Compound; Space group; Case; Functional; Remark; Result
Ni2Ba3O6; I4/mmm, No. 139; -; r2SCAN meta-GGA; doubtful: the average over energy may be far from the value at the Fermi level itself, and can even change the other way; density of states within about 0.4 eV of the Fermi level 0.542 states/eV per atom
YSr2O3; P-3m1, No. 164; P-3m1 order with 17% unlike pairs; r2SCAN meta-GGA; -; "density of states within about 0.4 eV of the Fermi level 0.188 states/eV per atom; energy relative to the P-3m1 order with 33% unlike pairs 10.27 meV/atom"